DFT results

amorphous InGaZnO4, O atom (bonded to 1 In, 1 Ga and 2 Zn; 3.99 Å from the defect) at an O vacancy holding one H (charge -1; as H on metal; the missing O was bonded to 2 In and 1 Zn; nearest metals In at 2.0 Å, In at 2.1 Å, Zn at 2.4 Å, Ga at 2.8 Å and Ga at 2.9 Å) / DFT-r2SCAN (remark: not checked against measurements; a learned potential made the glass; metals trap two of the electrons, and in HSE06 such forms are almost never as stable as charge +1; without the cell's charged background, about 0.2 eV higher per unit of positive charge; with the core hole its sign may differ) / initial-state O 1s binding-energy shift (relative to its element's mean in the defect-free film): 0.45 eV / initial-state O 1s binding-energy shift (relative to the same atom without the defect): 0.19 eV
amorphous oxide with a metal composition of In:Ga:Zn = 3:1:2, O atom (bonded to 2 In, 1 Ga and 1 Zn; 3.11 Å from the defect) at an O vacancy (charge 0; the missing O was bonded to 3 In; nearest metals In at 1.8 Å, In at 1.8 Å, In at 2.1 Å, Ga at 3.6 Å and Zn at 3.7 Å) / DFT-r2SCAN (remark: not checked against measurements; a learned potential made the glass; with the core hole its sign may differ) / initial-state O 1s binding-energy shift (relative to its element's mean in the defect-free film): 0.00 eV / initial-state O 1s binding-energy shift (relative to the same atom without the defect): -0.10 eV